DFT results

Compound  Theory  Remark  Result
MoSi$_{2}$–c-BN(001) interface  r²SCAN with HSE06 band edges  this method failed its lab check  electron barrier 2.97 eV; hole barrier 2.81 eV
film of W(110) on CaO(110) (rock salt type)  r²SCAN+rVV10 with HSE06 band edges  -  electron barrier 1.43 eV